Calculated properties

* ordered In₀.₅Al₀.₅P₀.₇₅Sb₀.₂₅ (space group R3m, #160): r²SCAN+SOC calculated band-gap energy 0.68 eV
* Cr3Si (space group Pm-3n), -3.6% biaxial strain in the (110) plane, other dimensions held: r2SCAN (remark: without LO-TO splitting) highest-frequency Γ mode without LO–TO splitting 501 1/cm
* GaPtTa (space group F-43m, #216): MS2 calculated band-gap energy 1.02 eV
* Al₃GaN₃P (space group Cm, #8), (010)-plane biaxial strain: -3%: HISS calculated band-gap energy 2.08 eV
* SnAg₅ (space group P-62m, #189), (0001)-plane biaxial strain: -2%: PET-OMat-S (machine-learned potential) strain-induced change in total energy 5.501 meV/atom, direction-averaged in-plane stress σip (positive for tension) -2.526 GPa
* half-Heusler IrTiSb: PET-OMAD-S+D3(BJ) (machine-learned potential) lowest q = 0 optical phonon frequency ν_opt (minus sign if imaginary) 195.7 1/cm
* CrRb₂F₄ (space group I4/mmm, #139): r2SCAN total magnetic moment per atom 0.57 μB/atom
* ordered Mg₀.₂₅Cd₀.₇₅Te (space group Pmm2, #25), applied [001]–[010] shear of +1.2%: HSE06 calculated direct band gap 1.885 eV, strain-induced change in total energy 0.312 meV/atom, shear stress 0.238 GPa
* PbSn2ZnS4 (space group Cm), -3% biaxial strain in the (100) plane: HSE06 calculated band-gap energy 1.26 eV
* Nb5Pd (space group Cmmm), +2% biaxial strain in the (010) plane: r2SCAN N(E) within ~0.2 eV of EF 0.855 states/eV per atom, strain-induced change in total energy 10.89 meV/atom, direction-averaged in-plane stress σip (positive for tension) 4.802 GPa
* MgC₂ (space group P4₂/mnm, #136), (001)-plane biaxial strain: -0.5%: LDA strain-induced change in total energy 0.625 meV/atom, direction-averaged in-plane stress σip (positive for tension) -1.315 GPa
* MnBaCs₂Br₆ (space group P-3m1, #164), same cell size and shape as Cs₂SrMnBr₆: HSE06 calculated band-gap energy 4.33 eV
* AgGeSiAs₂P (space group P1, #1): HSE06 cell volume per atom 21.9 Å³ per atom
* ordered Hf₀.₂₅Ti₀.₇₅N (space group Pmmm, #47): LDA cell volume per atom 9.7 Å³ per atom
* Al₃BN₃P (space group P3m1, #156): PBEsol calculated band-gap energy 1.42 eV
* PbSe₂ (space group Pa-3, #205): r2SCAN lowest q = 0 optical phonon frequency ν_opt (minus sign if imaginary) 17.51 1/cm, mean κ_lat (T = 300 K) 0.572 W m-1 K-1, orientation-averaged phonon thermal conductivity at 300 K for isotopically pure material 0.572 W m-1 K-1